Calculated properties

Q: What does GGA-PBE give for monoclinic CuV3O7 in C2?
A: The largest atomic moment is 1.15 μB, the magnetisation is 0.18 T, the size of the spin polarisation at Fermi level is 100 % and the lead of parallel spins over the best other order is 36 meV per magnetic atom.

Q: What does r²SCAN give for orthorhombic EuRhSb in Pnma?
A: The formation energy is -0.9 eV per atom.

Task: estimate the GGA-PBE result for monoclinic Ba2Ca3Y4O11 in C2/m.
Answer: volume 16 Å³ per atom

Q: What does r²SCAN give for orthorhombic BaAg2O4 in Fmmm?
A: The magnetic moment is 0.0 μB per atom.